{"formula": "wurtzite AlN", "sg": "No. 186", "case": "Ca–H complex (Ca_Al–H_i), in the q = 0 charge state", "xc": "r2SCAN", "Bader charge of N (one atom 0.6 Å from the defect's centre) [e]": -2.04, "Bader charge of Al (mean over 3 atoms 2.1 Å from the defect's centre) [e]": 2.39, "Bader charge of N (one atom 3.0 Å from the defect's centre) [e]": -2.40, "Bader charge of N (mean over 2 atoms 3.2 Å from the defect's centre, the lower in value of 2 sorts there) [e]": -2.40, "Bader charge of N (mean over 3 atoms 3.2 Å from the defect's centre, the higher in value of 2 sorts there) [e]": -2.31, "Bader charge of N (mean over 2 atoms 3.3 Å from the defect's centre) [e]": -2.39}